Computed values

monoclinic hafnium oxide, (Nb_Hf–La_Hf) defect complex, charge +1, spin 1/2, about C1 symmetry, nucleus: Hf with 7 O at 2.03 to 2.28 Å, 2.21 Å from the atom with the most spin by r2SCAN on HSE06 geometries (remark: the isotropic part lacks core polarization) → isotropic ¹⁷⁷Hf hyperfine coupling a -0.06 MHz, axial ¹⁷⁷Hf hyperfine coupling b (A∥ = a + 2b) 2.82 MHz
ordered Hf0.5Zr0.5O2 [Pc], (V_O–W_Hf) defect complex, polar orthorhombic phase, Hf and Zr in alternate (001) planes, charge 0, spin 1, on the O site with 2 Hf and 2 Zr at a mean 2.19 Å, about C1 symmetry, nucleus: Hf with 6 O at 2.01 to 2.22 Å, 3.52 Å from the atom with the most spin by DD-PBE0 on HSE06 geometries (remark: hardly checked against measurements for such a metal; the isotropic part lacks core polarization) → isotropic ¹⁷⁷Hf hyperfine coupling a -7.93 MHz, axial ¹⁷⁷Hf hyperfine coupling b (A∥ = a + 2b) -0.59 MHz